DFT results

Ga1 Ir1 Mn1 Rh1 (F-43m); r2SCAN; maximum sphere-projected spin moment 3.82 Bohr magnetons